Computed values

When a neutral Rb atom interacting with a neutral Nb atom in vacuum (lowest state found, referenced to the free atoms) is calculated with scalar-relativistic PBE0 (remark: not checked against measurements), the interatomic potential at 0.7 Å is 747.5 eV, the interatomic potential at 0.8 Å is 472.9 eV, the interatomic potential at 0.9 Å is 306.7 eV, the interatomic potential at 1 Å is 200.8 eV, the interatomic potential at 1.1 Å is 133.4 eV and the interatomic potential at 1.2 Å is 89.12 eV. We ran HSE06 ΔSCF on r2SCAN geometries on the (As_Si + B_C) complex in 4H-SiC (4H polytype, charge 0, on the C site with 4 Si at 1.89 Å and the Si site with 4 C at 1.89 to 1.90 Å, atom: B with 3 Si at 1.92 to 1.93 Å and 1 As at 1.93 Å, part of the defect) (remark: such values missed their lab check, which had only other elements) and found that its B 1s binding energy minus that of boron substituting for silicon in charge state -1 is -2.74 eV. We ran RPBE-D3//r2SCAN+rVV10 on ZrCl4 adsorbed on α-cristobalite SiO2(101) with 4.9 single silanols per nm² (coverage 0.61 per nm², intact) (remark: the same calculation in r2SCAN+rVV10 missed its lab check) and found that its adsorption energy, negative when adsorption is favourable is -0.64 eV. We ran RPBE//r2SCAN+rVV10 on the reaction Al* + CH3SH(g) → Al(SCH3)* + H* (on O) at a top Al atom (originally bonded to 3 O) on clean α-Al2O3(0001) surface (1.37 nm² surface cell) (remark: not checked against measurements) and found that its reaction energy of the ligand uptake step is -0.99 eV.